Formula & Symmetry & Case & Functional & Remark & Result & observed \\
\hline
SiSeS & #12 & - & r2SCAN with the gap of HSE06, with independent particles & - & extinction coefficient k of the film at 193 nm 1.06; index of refraction of the film at 193 nm 2.74 & - \\
InSbS & #62 & - & HSE06 & with a line 95% as strong at 288 cm⁻¹ & frequency ω of the mode with the highest IR intensity at the HSE06 level 241 cm-1 & - \\
Pd3AuO4 & Cmmm & - & r2SCAN & - & volumetric mass density 9.17 g/cm3; signed distance to the hull of all other phases (positive above) 62 meV per atom; cohesion energy 3.79 eV/atom; density of states at the Fermi level 0.05 per eV per atom & - \\
YTiTaO$_6$ (yttrium titanium tantalum oxide) & #149 & - & r2SCAN & - & average volume per atom 12.4 Å^3/atom & - \\
Hf3Ag & Pm-3m & (310) surface & r2SCAN & - & surface energy 1.87 J/m^2 & - \\
BeSiAs$_2$(112) surface & #115 & - & r2SCAN & - & E$_{vac}$ − E$_{VBM}$ 5.39 eV & - \\
SiPO3N & P1 & - & r2SCAN & - & net magnetic moment μ 0.00 μB per atom & - \\
CsK2As & Fm-3m & temperature: 300 & Boltzmann equation in r2SCAN+rVV10 & - & average phonon linewidth-to-frequency ratio at 300 K from the Boltzmann transport equation with r2SCAN 13.33 % & - \\
Lu$_2$Hg$_9$Ge$_4$F$_{24}$ & #2 & wavelength: 633, thickness: 10 & r2SCAN+D4, from the optical spectrum & - & Drude plasma frequency 4.34 eV & - \\
half-Heusler HfRhSb & - & - & r2SCAN & - & modulus of rigidity 71 GPa; E 184 GPa & - \\
RhAsSe & #61 & - & r2SCAN+rVV10 with the gap of HSE06, with independent particles & - & extinction coefficient k of the film at 365 nm 2.79; index of refraction of the film at 365 nm 4.01 & - \\
In2SbTe & R-3m & spin-orbit: if heavy & the Boltzmann equation for a metal (on r2SCAN's electron-phonon coupling, with PBEsol's spin-orbit correction) & - & ρ$_{ph}$(300 K) from r2SCAN with any SOC correction 14.10 micro-ohm cm; minimum over directions of the phonon-limited resistivity ρ at 300 K (r2SCAN, with SOC correction if any) 13.61 micro-ohm cm; ratio of worst-direction to best-direction resistivity in r2SCAN, after any SOC correction 1.12; electron mean free path λ at 300 K (r2SCAN, with any SOC correction) 15.2 nm; electron Drude lifetime τ$_D$ at T = 300 K from r2SCAN, with spin–orbit correction if any 11.6 fs; electrical resistivity of a square nanowire 8 nm wide at 300 K (r2SCAN, with any SOC correction) 40.5 micro-ohm cm & - \\
BeP$_2$N$_4$ & #122 & temperature: 300 & HSE06 & - & κ$_L$ along the highest-κ$_L$ direction (BTE, HSE06, 300 K) 162.91 W/mK; orientation-averaged phonon thermal conductivity at 300 K excluding phonon-isotope scattering (BTE with the HSE06 hybrid functional) 160.61 W/mK; four-phonon scattering fraction for heat-carrying phonons at 300 K (BTE, HSE06) 1.0 %; Λ at κ$_{cum}$/κ$_L$ = 0.5 (HSE06 phonon BTE, 300 K) 236.2 nm; a-axis lattice thermal conductivity at 300 K (BTE, HSE06) 158.92 W/mK; lattice thermal conductivity κ$_b$ at 300 K from HSE06 BTE calculations 158.92 W/mK & - \\
Na$_3$B$_7$O$_{12}$ & #219 & - & r2SCAN & - & volumetric mass density 2.21 g/cm3; cohesion energy 6.17 eV/atom & (Na2O)0.30(B2O3)0.70 (alloy, amorphous): density 2.34 g/cm³ (annealed glass, batch composition, Archimedes in kerosene) \\
LiP (lithium phosphide) & #154 & - & r2SCAN+D4 & - & net magnetic moment μ 0.00 μB per atom & - \\
Al2S3 & Cc & - & Boltzmann equation in r2SCAN & - & off-diagonal fraction κ$_{OD}$/κ$_L$ at 300 K (BTE, r2SCAN) 1.21 %; lattice thermal conductivity anisotropy ratio κ$_{max}$/κ$_{min}$ at 300 K (BTE, r2SCAN) 1.60; lattice thermal conductivity along the least conductive direction at 300 K (BTE, r2SCAN) 8.22 W/mK; average phonon linewidth-to-frequency ratio at 300 K from the Boltzmann transport equation with r2SCAN 0.83 %; r2SCAN direction-averaged lattice thermal conductivity κ$_L$ at 300 K 10.0 W/mK & - \\